Calculated properties

1. B2 RuTi, W on the Ti site, 25% W doping: vdW-DF2 (remark: doubtful) DOS within ~0.4 eV of E_F 0.950 states/eV per atom
2. Ruddlesden-Popper Sr2TiO4 [I4/mmm], (001) surface, 18.8 Å film: DFT-PBEsol average nearest-neighbor distance 2.115 Å, extent of the slab's atomic coordinates along the surface normal 16.48 Å, minimum nearest-neighbour distance 1.939 Å
3. monoclinic Ti₃HfN₄ (010) surface [C2/m], 7.7 Å slab: PW91 WF 3.22 eV
4. Al2O3, (100) film, about 12 Å thick, with Ga for the outermost Al: HSE06@PBE calculated E_g 5.49 eV
5. tetragonal In₂CuPS₂ (100) surface [I4̄m2], 4.0 Å slab: DFT-PBEsol ionization potential 5.06 eV
6. Tl3Zn [Imm2]: DFT-PBEsol formation energy per atom 0.12 eV atom⁻¹
7. trigonal Sc₂O₃ (scandium oxide) [P3̄m1], (101̄1) surface plane, 10.3 Å slab: DFT-PBEsol average nearest-neighbor distance 1.973 Å, extent of the slab's atomic coordinates along the surface normal 9.675 Å, minimum nearest-neighbour distance 1.887 Å
8. hexagonal vanadium disilicide (0001) surface, 8.4 Å slab: DFT (LDA) (remark: doubtful) WF 4.57 eV [expt.: VSi2 (P6222): work function = 3.2 eV (298 K)]
9. orthorhombic SnGe (100) surface [Fmmm], 8.2 Å slab: MS2 WF 4.30 eV
10. GaSe (gallium selenide), Te on the Se site in a sheet, 1 of 18 replaced: DFT-PBEsol (remark: doubtful) energy of substitution 0.59 eV
11. tetragonal Zr₂CaBaO₆ [P4/mmm]: SevenNet-l3i5 (machine-learned potential) volume 14.9 Å³/atom
12. rhombohedral MnO (manganese(II) oxide) [R3̄m], neutral Mn monovacancy, simulation box of 28 atoms: r2SCAN+rVV10 net magnetic moment of the simulation cell (spin only) 3 μ_B, highest spin moment of any atom 4.175 μ_B
13. α-BiLi, Pb on the Bi site, 1 of 16 replaced: DFT-PBEsol DOS within ~0.4 eV of E_F 0.326 states/eV per atom
14. trigonal Hf₂S₃Se [P3m1], neutral Se monovacancy, simulation box of 24 atoms: PBE+D3(BJ) (remark: doubtful: the moment doesn't fit the electron count, so bands are partly filled on this k-mesh) net magnetic moment of the simulation cell (spin only) 0.676 μ_B, highest spin moment of any atom 0.096 μ_B
15. monoclinic Zn₂Cd₃Se₄Te [Cm]: Stillinger-Weber (force field) wavenumber of the lowest-lying optical phonon at the Brillouin zone centre (negative if imaginary) 71.65 cm-1
16. beta-tungsten diphosphide (010) surface, 5.6 Å slab: DFT-PBE WF 5.01 eV
17. orthorhombic TaTiSi₄ [F222]: DFT-PBEsol (remark: doubtful: it includes the strain energy of another functional's geometry) formation energy per atom -0.62 eV atom⁻¹
18. Zn2AlCr3S8 [R-3m]: DFT-PBE formation energy per atom -0.84 eV atom⁻¹
19. orthorhombic Ti₃HfN₂ (010) surface [Amm2], 13.9 Å slab: DFT-PBE WF 3.56 eV
20. WMoS4 [P-6m2], neutral Mo vacancy, 24-atom cell, from the pure elements: rev-vdW-DF2 defect formation enthalpy ΔH_f 6.73 eV
21. orthorhombic WGeSi [Cmmm]: MACE-MPA-0 (machine-learned potential) (remark: without LO-TO splitting) highest phonon wavenumber at q = 0 (without LO–TO splitting) 381 cm-1
22. rock-salt indium nitride (001) surface, 9.4 Å slab: DFT-PBEsol DOS within ~0.2 eV of E_F 0.092 states/eV per atom
23. yellow thallium iodide, 2D sheet, thickness of 3 layers: r2SCAN+rVV10 electron affinity χ 2.73 eV [expt.: TlI (Cmcm): electron affinity = 3 eV (p-type)]
24. trigonal NiMnSeTe (112̄0) surface [P3m1], 3.9 Å slab: DFT-PBE (remark: doubtful) surface energy 0.11 J m⁻²
25. α-cristobalite silica (001) surface, 5.3 Å slab: DFT-HSE06 electron affinity χ 4.16 eV [expt.: SiO2 (amorphous): electron affinity = 0.9 eV (298 K)]
26. Al2BAs3 [P3m1], (11-20) surface, 9.5 Å film: DFT-PBE ionization potential 4.97 eV
27. Mg3Zn2O5 [C2/m], Au substituting for Zn, 1 in 6: HSE06@PBE (remark: doubtful) calculated largest E_g near the Fermi energy 1.771 eV
28. monoclinic TiZrP₂Cl₂ [Pm], 2D sheet, thickness of 2 layers: DFT-HSE06 calculated minimum vertical band gap 1.895 eV
29. In2Ga2PSb3 [Pmm2]: LAK (remark: doubtful: so small a gap may close between the k-points) calculated E_g 0.06 eV
30. cubic In₃SrNaP₄ [P4̄3m], neutral P-on-In antisite, simulation box of 36 atoms: DFT-PBE mean outward relaxation of the nearest neighbours around the defect -0.260 Å, largest host-atom relaxation distance 0.262 Å
31. monoclinic Sn₂Pb₂S₃Se₃ [C2/m]: PBE+D3(BJ) volume 24.9 Å³/atom
32. Ga2PAs [Cm], neutral As vacancy (site 2 of 2), 32-atom cell, from the pure elements: DFT (LDA) (remark: doubtful: it includes the strain energy of another functional's geometry) defect formation enthalpy ΔH_f 3.57 eV